Crystal  Space group  Case  Method  In–O distance (7th nearest O atom) [angstrom]  In–O stretching force constant for the 7th nearest O atom [eV/Å²]
monoclinic ZrO2  P21/c  In on Zr's site, charge -1  r2SCAN  2.39  -0.1